DFT results

crystal; space group; theory; remark; result
BaIn2Al2; I4/mmm; r²SCAN; -; magnetic moment per atom 0.0 μB per atom
ScHfOs2; Fm-3m; r²SCAN; -; volume 17 Å³ per atom
Pb3LaO4Cl; I4mm; r2SCAN+rVV10; -; volume 20 Å³ per atom
CuGaAl; F-43m; r²SCAN; -; "crystallographic density D_x 5.69 g/cm³; energy above the convex hull of competing phases -9 meV/atom; E_coh 3.61 eV atom⁻¹; density of states at the Fermi level 0.25 per eV per atom"
AgCdScI6; P1; r2SCAN+rVV10; -; "highest hole effective mass in any crystal direction 3.47 m0; vertical energy spacing from the valence band edge to the next band below 0.05 eV; minimum CB to CB+1 separation ΔE_min around the CBM 0.17 eV; minimum energy spacing between the highest and second-highest valence bands near the band edge 0.01 eV; m*_max (electrons and holes, all directions) 6.24 m0; max(m*_DOS,e, m*_DOS,h) 3.81 m0"
LaAl; Pm-3m; r²SCAN; -; formation energy -0.4 eV atom⁻¹
Sn2OF2; C2/m; r2SCAN+rVV10; -; magnetic moment per atom 0.0 μB per atom
tungstenite (tungsten(IV) sulfide); P6_3/mmc; r2SCAN+D4; -; "electron density-of-states effective mass 1.88 m0; minimum CB to CB+1 separation ΔE_min around the CBM 0.57 eV; m*_e along the lightest axis 0.55 m0; maximum directional electron effective mass 0.59 m0; energy separation to the next conduction band at the CBM 0.77 eV; density of states effective mass of holes m_dh 0.68 m0"
NbSe2I2; P-1; r2SCAN+rVV10; without LO-TO splitting; highest-frequency Γ mode without LO–TO splitting 340 cm-1
IrAsSe; Pmn21; r²SCAN; -; volume 18 Å³ per atom
AgMo6Se8; R-3; r2SCAN+rVV10; -; formation energy -0.6 eV atom⁻¹
CuNi3O4; Cmmm; derived from r2SCAN and from harmonic phonons (PBEsol); -; volumetric heat capacity at 298 K (PBEsol, harmonic approximation) 3.88 MJ/(m³·K)